Simulation summary

- TiAl3 (space group C2/m), Sc substituting for Ti, 1 in 6: SevenNet-l3i5 (machine-learned potential) substitution energy E_sub 0.2 eV
- rutile VO₂ (001) surface (space group P4₂/mnm), thickness t = 4.2 Å: AM05 vacuum work function 4.6 eV [observed: VO2 (P21/c): work function 4.81 eV]
- zinc-blende TlBi: r²SCAN+SOC theoretical energy gap 0.0 eV
- In2NP (space group P3m1), (11-20) surface, 5.8 Å film: PBE average nearest-neighbor distance 2.236 angstrom, film thickness measured between the outermost atomic centers 4.719 angstrom, shortest interatomic distance d_min 2.088 angstrom
- rutile-type CaBr₂ (001) surface (space group P4₂/mnm), thickness t = 6.6 Å: SCAN E_vac − E_CBM 1.8 eV
- Mg₂ZnO₃ (space group P3m1), Al at the Mg position (Al_Mg) (site 3 of 4), 25% Al-doped: PBEsol theoretical occupied-unoccupied gap 0.000 eV
- ZrNb₂CN₂ (001) surface (space group I4/mmm), thickness t = 13.3 Å: MACE-MPA-0 (machine-learned potential) specific surface energy 0.8 J/m²
- Mg₂Sn₂As₃ (112̄0) surface (space group R3m), thickness t = 4.1 Å: PBE average nearest-neighbor distance 2.724 angstrom, film thickness measured between the outermost atomic centers 3.410 angstrom, shortest interatomic distance d_min 2.616 angstrom
- H4NBr (space group P-43m), (110) surface, 14.0 Å film: PBEsol theoretical energy gap 3.8 eV
- NiAl₆ (112̄0) surface (space group R3̄m), thickness t = 7.0 Å: PBEsol average nearest-neighbor distance 2.597 angstrom, film thickness measured between the outermost atomic centers 5.664 angstrom, shortest interatomic distance d_min 2.316 angstrom
- ordered Hf₀.₅Ti₀.₅Se₂ (space group C2/m), two-dimensional (2D) nanosheet, 1-layer: PBE+D3(BJ) energy of cleavage 0.5 J/m²
- B₃N₂P (112̄0) surface (space group P3m1), thickness t = 6.9 Å: r2SCAN E_vac − E_CBM 4.4 eV
- ordered Ta₁.₅Nb₀.₅VAs₀.₅P₂.₅ (space group Cm): PBEsol electronic DOS in a window of about ±0.4 eV centered on the Fermi energy 0.305 states/eV per atom, mixing energy relative to Ta₃Nb₃AsP₅ and Ta₃V₃AsP₅ in the Cm structure 11.01 meV/atom
- Hf₄S₅ClSe₂ (space group P3m1), dopant pair: middle: PET-OMat-S (machine-learned potential) (remark: doubtful: it includes the strain energy of another functional's geometry) energy of the pair relative to the two isolated defects 0.123 eV
- LaCoSi, film with its surfaces parallel to the (100) planes, slab thickness of about 8 Å, indexed in the ordered cell, Si atoms nearest the surface replaced with Ga: PBEsol electronic DOS in a window of about ±0.2 eV centered on the Fermi energy 0.892 states/eV per atom
- cubic WC: PBEsol incompressibility 392 GPa [observed: WC (WC type, P-6m2): bulk modulus 384 GPa]
- AuGa, film with its surfaces parallel to the (001) planes, approx. thickness 13 Å, Sn instead of the outermost Ga: PBEsol (remark: doubtful) vacuum work function 4.4 eV
- Li₄AgCl₅ (100) surface (space group I4/mmm), thickness t = 7.5 Å: HSE06 theoretical minimum vertical band gap 4.612 eV
- Ta2O5 (space group Cmmm), (010) surface, 6.5 Å film: PBEsol specific surface energy 0.8 J/m²
- B2 NiMn (110) surface, thickness t = 4.1 Å: PBEsol electronic DOS in a window of about ±0.2 eV centered on the Fermi energy 0.673 states/eV per atom, spin polarization around the Fermi energy -21.45 %, largest single-site spin moment (m_max) 3.627 μB
- HfSSe (space group P3m1), two-dimensional (2D) nanosheet, 3L: LDA (remark: doubtful) E_vac − E_CBM 5.3 eV
- Tl₄V₂O₇ (101̄0) surface (space group P3̄m1), thickness t = 15.8 Å: PBE E_vac − E_CBM 3.0 eV
- ordered Hf₂Zr₀.₅Ti₀.₅N₂ (space group Pm): PET-MAD-S 1.6 (machine-learned potential) incompressibility 178 GPa
- TaNbP2 (space group Pc): PBEsol lattice parameter a 4.688 angstrom, b 4.688 angstrom, lattice parameter c 6.111 angstrom, crystal density 8.992 g/cm3, average nearest-neighbor distance 2.513 angstrom, angle between the a and c axes of the conventional cell 112.6 °
- WSiC₂ (112̄0) surface (space group R3m), thickness t = 4.7 Å: r2SCAN electronic DOS in a window of about ±0.2 eV centered on the Fermi energy 0.426 states/eV per atom
- Pt2Al3Ga (space group Pn-3m): PBEsol incompressibility 140 GPa
- monoclinic GaAlO3 (space group C2/m): PBEsol hole effective mass (harmonic mean over directions) 4.088 m_0
- HfSiO₄ (space group F4̄3m), neutral Hf vacancy (V_Hf), pure-element reservoirs, 24-atom supercell: PBEsol formation energy E_f 18.0 eV
- wurtzite CdTe (space group P63mc), (11-20) surface, 6.9 Å film: PBEsol+D3 VBM depth below vacuum 5.4 eV [observed: CdTe (phase not stated): ionisation energy 5.78 eV (photothreshold)]
- ordered Hf₀.₅Zr₀.₅SeTe (space group Pm), two-dimensional (2D) nanosheet, 2L: rev-vdW-DF2 (remark: doubtful) vacuum work function 5.0 eV
- rock-salt PbSe (space group Fm-3m), (110) surface, 19.8 Å film: SCAN E_vac − E_CBM 4.2 eV [observed: PbSe (Fm-3m): electron affinity 4.2 eV]
- ordered Hf₀.₂₅Zr₀.₂₅Ti₀.₅Si₂ (space group Cm): rev-vdW-DF2 theoretical energy gap 0.0 eV